Relaxed structures from a DFT study of Ti on Si's site at the Si core of the 30° Shockley partial in SiC (F-43m)

They can include metastable forms and reference structures, such as a clean host or a free molecule. Learned potentials proposed many of the starting structures, and made any amorphous part.

The defect in the dipole's cell (C288Si287Ti), relaxed in r2SCAN:
576
Lattice="16.4965 -15.1155 0.7512 15.6266 15.1155 -0.6638 0 0 12.3218" pbc="T T T"
C 9.609 7.229 -0.279
Si 20.341 5.346 -0.165
C 20.322 7.225 -0.17
Si 11.407 7.85 -0.192
Si 22.092 7.86 -0.225
C 11.429 9.743 -0.172
C 16.853 2.196 -0.057
Si 13.273 2.824 -0.094
Si 18.617 2.83 -0.081
C 13.224 4.709 -0.145
C 18.573 4.713 -0.124
Si 15.005 5.336 -0.123
C 14.988 7.223 -0.133
Si 16.768 7.85 -0.127
C 16.774 9.736 -0.102
Si 13.224 10.371 -0.106
Si 18.55 10.362 -0.121
C 18.573 12.247 -0.068
Si 11.667 0.3 0.039
C 13.279 12.264 -0.03
Si 15.075 12.898 -0.014
C 9.975 -0.363 0.114
Si 9.988 -2.252 0.229
Si 20.618 -2.191 0.165
C 24.177 -2.805 0.264
Si 8.252 -4.815 0.368
Si 24.284 -4.695 0.362
C 8.274 -2.994 0.362
C 6.463 -5.391 0.455
Si 4.708 -2.234 0.55
Ti 26.097 -2.155 0.663
C 4.738 -0.337 0.66
Si 3.051 0.319 0.747
C 31.689 -0.321 0.85
Si 29.936 0.321 0.907
C 3.239 2.211 0.916
C 26.345 -0.183 1.016
Si 5.059 2.821 0.975
Si 26.527 2.897 1.149
C 5.099 4.714 1.057
C 26.546 4.769 1.175
Si 6.905 5.32 1.186
Si 8.709 7.877 1.232
C 7.37 -0.502 1.26
C 8.786 2.145 1.316
C 24.748 2.362 1.265
C 10.526 4.702 1.325
Si 22.994 5.39 1.29
C 22.983 7.257 1.298
Si 10.566 2.809 1.381
Si 21.271 2.846 1.402
C 15.904 4.71 1.425
C 21.236 4.729 1.366
Si 12.315 5.332 1.379
Si 17.678 5.339 1.416
C 12.307 7.223 1.363
C 17.659 7.223 1.408
Si 19.433 7.85 1.381
Si 14.094 7.851 1.405
C 14.109 9.741 1.434
C 19.432 9.73 1.401
Si 15.896 10.369 1.45
C 23.09 -0.304 1.488
Si 19.598 0.32 1.547
C 14.181 2.194 1.47
C 19.516 2.205 1.464
Si 15.951 2.825 1.471
C 15.941 12.26 1.514
Si 17.726 12.895 1.5
C 12.524 -0.325 1.617
C 17.843 -0.318 1.579
Si 9.002 0.269 1.57
Si 14.279 0.309 1.58
Si 24.728 0.548 1.614
C 14.403 -12.898 1.7
Si 16.187 -12.271 1.676
C 16.232 -10.38 1.734
Si 18.018 -9.755 1.743
Si 16.217 -4.719 1.736
C 16.169 -2.834 1.685
Si 12.608 -2.21 1.705
Si 17.937 -2.203 1.679
Si 12.691 -9.734 1.784
C 12.69 -7.854 1.8
C 18.029 -7.865 1.764
Si 14.464 -7.23 1.766
Si 19.816 -7.24 1.797
C 14.444 -5.347 1.752
C 19.804 -5.349 1.776
Si 10.887 -4.734 1.817
Si 21.589 -4.716 1.82
C 10.854 -2.852 1.781
C 21.533 -2.825 1.757
Si 7.36 -2.303 1.842
Si 23.304 -2.16 1.755
C 23.415 -7.885 1.913
Si 9.135 -7.246 1.9
C 9.124 -5.378 1.911
C 25.22 -5.32 1.947
Si 5.577 -4.763 2.011
C 5.591 -2.892 2.039
Si 27.036 -4.726 2.108
Si 5.8 0.274 2.116
C 27.14 -2.844 2.261
Si 28.914 -2.21 2.285
C 2.194 -0.325 2.281
Si 0.448 0.316 2.333
C 29.042 -0.312 2.431
Si 27.317 0.361 2.537
C 5.99 2.154 2.505
C 27.39 2.252 2.668
Si 25.661 5.389 2.738
Si 7.817 2.745 2.779
Si 23.888 2.956 2.833
C 7.814 4.665 2.763
C 23.876 4.806 2.821
Si 9.607 5.322 2.836
C 9.609 7.231 2.801
C 22.163 2.226 2.943
C 13.221 4.705 2.936
Si 20.343 5.349 2.914
C 14.989 7.223 2.948
C 20.324 7.23 2.91
Si 11.407 7.852 2.889
Si 22.094 7.868 2.855
C 11.426 9.746 2.913
Si 22.222 0.334 3.04
C 11.483 2.183 2.964
C 16.856 2.197 3.022
Si 13.266 2.818 2.988
Si 18.619 2.831 2.998
C 18.575 4.715 2.955
Si 15.003 5.335 2.958
Si 16.771 7.851 2.953
C 16.78 9.74 2.979
Si 13.223 10.373 2.978
Si 18.561 10.367 2.96
C 18.605 12.259 3.011
C 15.19 -0.321 3.124
C 20.485 -0.309 3.115
Si 11.584 0.302 3.131
Si 16.943 0.312 3.106
C 13.287 12.265 3.063
Si 15.073 12.898 3.075
C 17.062 -12.902 3.205
Si 18.858 -12.274 3.215
C 13.509 -2.84 3.244
C 18.846 -2.832 3.245
Si 15.269 -2.206 3.213
C 9.791 -0.343 3.215
Si 13.537 -12.253 3.263
C 13.571 -10.367 3.309
C 18.907 -10.382 3.284
Si 20.703 -9.762 3.337
Si 15.349 -9.745 3.284
C 15.355 -7.858 3.303
Si 17.135 -7.233 3.301
C 11.785 -5.356 3.342
C 17.118 -5.346 3.285
Si 13.551 -4.722 3.293
Si 18.898 -4.719 3.3
Si 9.944 -2.219 3.314
Si 20.619 -2.194 3.259
C 10.031 -7.863 3.413
C 20.722 -7.864 3.351
Si 11.802 -7.233 3.352
Si 22.517 -7.237 3.425
C 22.523 -5.326 3.388
C 24.342 -2.741 3.384
C 6.456 -5.373 3.536
Si 8.217 -4.735 3.455
Si 24.321 -4.672 3.452
C 8.18 -2.817 3.454
Si 4.771 -2.243 3.626
Si 26.201 -2.174 3.742
C 4.95 -0.349 3.716
Si 3.15 0.304 3.81
C 31.664 -0.321 3.938
Si 29.918 0.323 3.999
Si 24.777 0.533 3.971
C 3.263 2.199 3.99
Si 5.075 2.811 4.048
C 26.426 -0.305 4.063
C 5.105 4.71 4.129
Si 26.541 2.914 4.236
C 24.783 2.349 4.349
C 26.55 4.779 4.26
Si 6.907 5.32 4.263
Si 8.709 7.876 4.313
C 8.751 2.127 4.415
C 10.518 4.693 4.407
C 21.234 4.73 4.447
Si 22.992 5.394 4.378
C 12.305 7.219 4.442
C 22.982 7.259 4.379
C 14.183 2.193 4.547
C 19.511 2.206 4.544
Si 10.552 2.796 4.469
Si 15.953 2.824 4.55
Si 21.267 2.848 4.486
C 15.905 4.709 4.505
Si 12.312 5.327 4.459
Si 17.678 5.338 4.496
C 17.659 7.221 4.488
Si 14.094 7.848 4.485
Si 19.433 7.848 4.462
C 14.111 9.738 4.513
C 19.43 9.728 4.486
Si 15.898 10.368 4.529
C 23.196 -0.27 4.595
Si 14.282 0.308 4.641
Si 19.587 0.321 4.637
C 15.947 12.259 4.592
Si 17.73 12.895 4.574
C 12.531 -0.328 4.664
C 17.835 -0.318 4.664
C 14.401 -12.897 4.783
Si 16.185 -12.268 4.758
C 16.231 -10.378 4.815
Si 18.018 -9.75 4.824
C 18.032 -7.859 4.844
Si 14.465 -7.228 4.849
C 14.444 -5.345 4.835
Si 16.217 -4.718 4.818
C 10.855 -2.857 4.835
C 16.167 -2.834 4.768
C 21.575 -2.807 4.831
Si 12.607 -2.213 4.771
Si 17.935 -2.202 4.762
Si 8.928 0.262 4.822
Si 12.695 -9.729 4.866
C 12.692 -7.851 4.883
Si 19.821 -7.233 4.878
C 19.814 -5.34 4.856
Si 10.887 -4.737 4.884
Si 21.604 -4.703 4.901
Si 23.366 -2.137 4.855
C 23.417 -7.884 4.992
Si 9.135 -7.248 4.961
C 9.125 -5.382 4.957
C 25.22 -5.326 5.034
Si 5.574 -4.768 5.103
Si 7.337 -2.296 5.104
Si 27.028 -4.725 5.194
C 5.579 -2.901 5.152
C 27.067 -2.832 5.294
C 2.207 -0.323 5.326
Si 28.887 -2.208 5.359
Si 0.456 0.316 5.39
Si 5.722 0.291 5.369
C 29.011 -0.312 5.528
Si 27.256 0.342 5.619
C 5.957 2.179 5.604
C 7.341 -0.489 5.683
C 27.381 2.235 5.743
C 7.808 4.673 5.845
Si 25.655 5.392 5.819
Si 7.798 2.76 5.87
Si 23.895 2.909 5.9
C 23.88 4.781 5.896
Si 9.605 5.322 5.918
C 9.609 7.23 5.882
Si 22.091 7.861 5.936
C 11.5 2.184 6.042
C 22.16 2.227 6.017
C 13.225 4.707 6.015
C 18.572 4.714 6.037
Si 15.005 5.335 6.038
Si 20.34 5.347 5.996
C 14.989 7.222 6.028
C 20.322 7.225 5.991
Si 16.769 7.849 6.034
Si 11.407 7.851 5.968
C 11.427 9.746 5.989
Si 18.551 10.361 6.041
Si 22.256 0.345 6.102
C 16.852 2.197 6.103
Si 13.273 2.823 6.066
Si 18.616 2.831 6.079
C 16.775 9.735 6.06
Si 13.223 10.369 6.055
C 18.575 12.246 6.094
C 13.274 12.261 6.131
Si 15.074 12.897 6.148
C 15.172 -0.32 6.207
C 20.501 -0.303 6.178
Si 11.667 0.3 6.199
Si 16.933 0.311 6.187
C 17.067 -12.903 6.28
Si 13.531 -12.263 6.345
Si 18.863 -12.275 6.29
C 13.497 -2.836 6.325
C 18.855 -2.83 6.32
Si 15.26 -2.205 6.293
Si 20.631 -2.187 6.329
C 9.974 -0.363 6.275
C 13.569 -10.374 6.39
C 18.908 -10.384 6.359
Si 20.705 -9.766 6.414
Si 15.348 -9.748 6.365
C 15.355 -7.86 6.383
C 20.722 -7.868 6.431
Si 11.797 -7.229 6.433
Si 17.136 -7.233 6.381
C 11.775 -5.35 6.424
C 17.12 -5.346 6.365
Si 13.545 -4.72 6.374
Si 18.901 -4.717 6.378
Si 9.988 -2.252 6.39
C 10.022 -7.85 6.495
Si 22.516 -7.24 6.505
C 22.519 -5.332 6.47
Si 8.252 -4.815 6.529
Si 24.315 -4.68 6.538
C 8.274 -2.995 6.523
C 24.321 -2.758 6.48
C 6.463 -5.391 6.617
Si 4.71 -2.234 6.712
Si 26.151 -2.173 6.815
C 4.738 -0.337 6.821
Si 3.052 0.319 6.908
C 31.687 -0.321 7.011
C 26.306 -0.286 7.127
Si 29.932 0.318 7.066
C 3.239 2.211 7.077
Si 5.06 2.821 7.136
C 5.099 4.714 7.218
Si 26.524 2.895 7.307
C 26.544 4.767 7.336
Si 6.904 5.319 7.347
C 7.37 -0.502 7.421
C 24.752 2.348 7.423
Si 8.708 7.871 7.395
C 8.786 2.145 7.476
Si 10.566 2.809 7.542
C 10.526 4.7 7.485
C 21.235 4.729 7.527
Si 12.316 5.33 7.538
Si 22.993 5.389 7.452
C 12.307 7.218 7.52
C 22.982 7.256 7.46
Si 19.433 7.85 7.542
C 23.087 -0.308 7.649
C 14.18 2.194 7.631
C 19.514 2.205 7.624
Si 15.951 2.824 7.632
Si 21.27 2.846 7.562
C 15.904 4.709 7.586
Si 17.678 5.339 7.577
C 17.659 7.222 7.569
Si 14.095 7.849 7.565
C 14.109 9.739 7.593
C 19.432 9.73 7.563
Si 15.896 10.368 7.61
C 17.841 -0.318 7.739
Si 9.002 0.269 7.731
Si 14.278 0.309 7.74
Si 19.596 0.32 7.706
C 15.94 12.258 7.673
Si 17.725 12.894 7.661
Si 16.187 -12.272 7.837
C 16.167 -2.834 7.843
Si 17.934 -2.203 7.836
C 12.524 -0.325 7.778
Si 24.728 0.528 7.758
C 14.404 -12.902 7.861
C 16.231 -10.381 7.895
Si 18.018 -9.755 7.904
Si 12.69 -9.736 7.945
C 18.031 -7.864 7.925
Si 14.463 -7.231 7.927
C 14.443 -5.347 7.912
C 19.808 -5.347 7.936
Si 16.216 -4.72 7.896
C 10.854 -2.852 7.942
C 21.551 -2.822 7.912
Si 12.607 -2.21 7.865
Si 23.329 -2.16 7.932
C 12.689 -7.856 7.961
Si 19.818 -7.239 7.958
Si 10.886 -4.734 7.978
Si 21.595 -4.712 7.981
Si 7.36 -2.304 8.003
C 23.415 -7.886 8.075
Si 9.134 -7.246 8.061
C 9.123 -5.378 8.072
C 25.219 -5.332 8.115
Si 5.577 -4.763 8.172
C 5.592 -2.892 8.201
Si 27.027 -4.732 8.268
C 27.065 -2.837 8.344
Si 5.8 0.274 8.277
Si 28.886 -2.218 8.429
C 2.193 -0.326 8.441
Si 0.446 0.315 8.493
C 29.031 -0.323 8.585
Si 27.297 0.321 8.679
C 5.99 2.153 8.666
C 27.378 2.223 8.816
Si 7.817 2.744 8.94
C 7.813 4.662 8.924
Si 25.659 5.387 8.898
Si 23.889 2.947 8.991
C 23.876 4.799 8.98
Si 9.607 5.317 8.997
C 9.608 7.223 8.962
Si 11.407 7.843 9.045
Si 22.094 7.868 9.016
C 11.483 2.183 9.125
C 22.161 2.224 9.102
Si 13.266 2.818 9.149
C 13.22 4.705 9.097
C 18.574 4.715 9.116
Si 15.003 5.334 9.119
Si 20.342 5.349 9.075
C 14.989 7.222 9.108
C 20.324 7.23 9.071
Si 16.77 7.851 9.114
C 11.426 9.732 9.062
C 16.78 9.739 9.139
Si 13.219 10.367 9.135
Si 18.56 10.366 9.121
Si 22.217 0.331 9.198
C 16.855 2.197 9.183
Si 18.618 2.831 9.159
C 13.271 12.261 9.209
C 18.604 12.258 9.171
Si 15.065 12.896 9.228
C 15.19 -0.321 9.285
C 20.479 -0.311 9.272
Si 11.584 0.302 9.292
Si 16.943 0.311 9.266
C 17.062 -12.904 9.366
Si 13.53 -12.266 9.42
Si 18.858 -12.275 9.376
C 18.905 -10.384 9.445
Si 15.345 -9.75 9.444
C 17.115 -5.349 9.445
C 13.508 -2.841 9.404
C 18.839 -2.834 9.397
Si 15.268 -2.206 9.373
Si 20.609 -2.197 9.407
C 9.79 -0.343 9.376
C 13.566 -10.376 9.469
Si 20.701 -9.764 9.498
C 15.352 -7.862 9.463
C 20.719 -7.867 9.512
Si 11.801 -7.235 9.513
Si 17.133 -7.236 9.461
C 11.784 -5.357 9.503
Si 13.55 -4.723 9.454
Si 18.894 -4.721 9.458
Si 9.944 -2.219 9.475
C 10.03 -7.865 9.574
Si 22.514 -7.241 9.587
C 22.517 -5.332 9.55
Si 8.217 -4.735 9.616
Si 24.313 -4.681 9.615
C 8.18 -2.817 9.615
C 24.319 -2.753 9.554
C 6.456 -5.373 9.698
Si 4.77 -2.243 9.787
Si 26.173 -2.196 9.886
C 4.949 -0.349 9.877
Si 3.149 0.303 9.97
C 31.66 -0.323 10.095
Si 24.769 0.52 10.123
C 26.416 -0.324 10.23
Si 29.912 0.318 10.154
C 3.262 2.197 10.151
Si 5.074 2.809 10.209
C 5.103 4.707 10.29
Si 26.536 2.903 10.389
C 26.549 4.772 10.416
Si 6.905 5.316 10.423
C 24.779 2.338 10.51
Si 22.992 5.392 10.537
C 22.982 7.258 10.539
Si 8.706 7.867 10.473
C 8.751 2.126 10.576
Si 10.552 2.795 10.63
Si 21.266 2.847 10.645
C 10.518 4.691 10.568
C 21.233 4.729 10.608
Si 12.312 5.327 10.62
C 12.304 7.218 10.602
C 17.658 7.221 10.65
Si 14.093 7.848 10.645
Si 19.432 7.848 10.623
C 19.429 9.728 10.647
C 14.183 2.194 10.708
C 19.511 2.205 10.705
Si 15.953 2.824 10.711
C 15.904 4.709 10.666
Si 17.678 5.338 10.657
C 14.109 9.739 10.672
Si 15.896 10.368 10.689
C 15.941 12.259 10.748
Si 17.727 12.895 10.732
C 12.531 -0.328 10.826
C 17.834 -0.319 10.825
C 23.184 -0.28 10.751
Si 14.283 0.308 10.802
Si 19.586 0.319 10.797
C 14.397 -12.902 10.941
Si 16.182 -12.271 10.918
C 16.166 -2.835 10.928
Si 12.608 -2.213 10.933
Si 17.932 -2.204 10.92
C 16.228 -10.381 10.975
Si 18.014 -9.753 10.985
Si 12.692 -9.733 11.026
C 12.69 -7.854 11.043
C 18.028 -7.863 11.005
Si 14.463 -7.231 11.009
Si 19.815 -7.239 11.038
C 14.443 -5.347 10.996
C 19.803 -5.347 11.016
Si 10.887 -4.737 11.045
Si 16.215 -4.72 10.978
C 10.855 -2.858 10.997
C 21.533 -2.815 10.975
Si 23.312 -2.157 11.001
Si 8.928 0.261 10.983
Si 9.135 -7.249 11.122
C 9.125 -5.383 11.118
Si 21.589 -4.71 11.058
C 23.413 -7.891 11.153
C 25.214 -5.339 11.193
Si 5.573 -4.768 11.264
Si 27.029 -4.751 11.344
C 5.578 -2.901 11.313
Si 7.337 -2.296 11.265
C 27.099 -2.881 11.381
Si 28.887 -2.214 11.516
C 2.205 -0.324 11.486
Si 0.453 0.315 11.549
Si 5.722 0.291 11.53
C 29.014 -0.316 11.687
C 7.341 -0.49 11.844
Si 27.268 0.347 11.778
C 5.957 2.178 11.765
C 27.382 2.24 11.897
Si 7.798 2.759 12.031
C 7.808 4.672 12.006
Si 25.656 5.389 11.978
Si 23.894 2.91 12.06
C 23.88 4.781 12.054
Si 9.605 5.322 12.079
C 11.5 2.185 12.203
C 22.16 2.226 12.177
C 20.5 -0.305 12.339
Si 16.934 0.31 12.349
Si 22.255 0.344 12.261
C 17.064 -12.905 12.44
C 15.173 -0.32 12.369
Si 13.532 -12.262 12.503
Si 18.861 -12.277 12.45
C 18.905 -10.387 12.52
Si 15.347 -9.748 12.526
C 15.354 -7.861 12.544
Si 17.134 -7.235 12.542
C 17.117 -5.348 12.526
Si 13.545 -4.72 12.535
Si 18.896 -4.72 12.539
C 13.498 -2.836 12.486
C 18.846 -2.832 12.481
Si 15.262 -2.205 12.455
C 13.568 -10.373 12.55
Si 20.701 -9.771 12.574
C 20.715 -7.876 12.591
Si 11.797 -7.23 12.594
C 11.775 -5.35 12.584
C 22.498 -5.354 12.629
C 10.022 -7.852 12.655
Si 22.506 -7.252 12.665
